Calculated properties

We ran PBE on Hf3NbC4 (No. 221) (remark: doubtful: it includes the strain energy of another functional's geometry) and found that its mixing energy relative to HfC and NbC in the Fm-3m structure is -8.536 meV/atom.